Calculated properties

Calculations on K<sub>2</sub>NaIrO<sub>4</sub> (space group I-4, no. 82) with r²SCAN yield a hole effective mass m<sub>h</sub>* in the (001) plane of 10 m_e and a hole effective mass along [001] of 9.8 m_e.
Calculations on Pt<sub>2</sub>FeAl (space group Pmmn, no. 59) with r²SCAN yield a Pt 5d orbital occupancy per atom of 9.1, an occupied Pt 5d band center relative to the Fermi level of -4.08 eV, a Fe 3d orbital occupancy per atom of 6.5, an occupied Fe 3d band center relative to the Fermi level of -3.72 eV, an Al 3p orbital occupancy per atom of 2.5 and an occupied Al 3p band center relative to the Fermi level of -4.62 eV.